Computed values

BaSnO2 (P21/c) | DFT (r2SCAN) | elastic constant C<sub>44</sub>: 33.1 GPa | elastic constant C<sub>55</sub>: 26.8 GPa | elastic constant C<sub>66</sub>: 26.9 GPa | elastic constant C<sub>15</sub>: -3.4 GPa | elastic constant C<sub>25</sub>: -6.7 GPa | elastic constant C<sub>35</sub>: -0.6 GPa